Calculated properties

gaseous CrO2(OiPr)2, name: diisopropoxodioxochromium | B2GP-PLYP-D3(BJ)//ωB97X-D3(BJ) (remark: not checked against measurements; the double hybrid and the other functionals disagree; spin-contaminated; the ion is at best metastable) | adiabatic ionization energy 12.52 eV
gaseous TeCl(NMe2), name: chloro(dimethylamido)tellurium | CCSD(T)//ωB97X-D3(BJ) (remark: not checked against measurements; the ion is at best metastable) | adiabatic ionization energy 7.90 eV